Calculated properties

W9Al2Si (space group P42/mmc), element: Al | r2SCAN, initial state alone | site-averaged Al 2p3/2 BE (initial-state approximation) 71.44 eV | span of 2p3/2 core-level energies over all aluminum sites without final-state effects 0.00 eV
rock-salt KBr | G0W0 with spin-orbit coupling | calculated band gap 7.40 eV; vs measured: band gap = 7.5 eV
NaFe2Al6Si3 (space group P6/mmm), element: Si | PBEsol, harmonic | single-axis r.m.s. vibration amplitude of silicon at 298 K calculated with the PBEsol functional 0.086 angstrom
PbIBr (space group Aem2) | rev-vdW-DF2 | ρ 6.81 g cm⁻³ | E_hull (compound itself excluded from the hull) 47 meV atom⁻¹
LaZnPO (space group R-3m), temperature: 300, grain: 20 | Boltzmann equation in r2SCAN | BTE-calculated mean phonon thermal conductivity κph at 300 K using the r²SCAN functional 8.68 W/mK | smallest eigenvalue of the κL tensor at 300 K (r2SCAN-BTE) 5.72 W/mK | ratio of largest to smallest principal lattice thermal conductivity at 300 K from the phonon Boltzmann equation at the r²SCAN level 1.78 | average frequency-normalised phonon linewidth at 300 K (Boltzmann transport, r2SCAN) 2.2 % | relative coherence contribution to the lattice thermal conductivity at 300 K (BTE, r2SCAN) 2 % | κL (r2SCAN, T = 300 K, grain size 20 nm) 2.7 W/mK
RbGaO2 (space group Pbca) | r²SCAN | magnetization M 0.00 Bohr magnetons per atom
ThPa3Co4Sn4 (space group I-42m) | phonons alone in r2SCAN, at 300 K | electron λ_mfp (300 K, r2SCAN) 1.7 nm
Zr3OsGa5 (space group P-62m) | GGA-PBEsol | electrical resistivity due to phonon scattering at 300 K along the least resistive direction 43.30 μΩ·cm | ratio of the largest to the smallest principal resistivity 1.19 | phonon contribution to the electrical resistivity at 77 K (Ziman formula) 8.06 μΩ·cm | temperature coefficient of the phonon-limited resistivity at 300 K 0.358 % per K | Drude transport lifetime τtr at T = 300 K 12.9 fs | ħω_p (PBEsol) 2.79 eV
Cs2TeSe2 (space group Cmc21) | r2SCAN+rVV10 | ρ 4.76 g cm⁻³ | E_hull (compound itself excluded from the hull) -58 meV atom⁻¹ | cohesive energy 2.93 eV/atom
Sb2O2(SO4) (space group C2/c) | r2SCAN+D4 | ΔHf -1.45 eV/atom
cubic CaTa2O6 | G0W0@r2SCAN | calculated G0W0 band gap to which the spectrum is shifted 4.36 eV | calculated electronic energy gap Eg in the G0W0 approximation 4.36 eV; vs measured: CaTa2O6 (phase not stated): band gap = 4.0 eV
K2Sn2Si2O7 (space group P-3m1) | r²SCAN | magnetization M 0.00 Bohr magnetons per atom
InSb(P2O7)2 (space group Pna21) | r²SCAN | high-frequency dielectric constant ε∞ 2.78
KBH4 (space group P3m1) | r2SCAN+rVV10 | ΔHf -0.43 eV/atom; vs measured: KBH4 (Fm-3m): formation enthalpy = -0.3928 eV/atom (298 K)
NaMg4AlP4 (space group C2/m) | LAK | ΔHf -0.75 eV/atom
KAgSb (space group P63/mmc) | GGA-PBEsol | magnetization M 0.00 Bohr magnetons per atom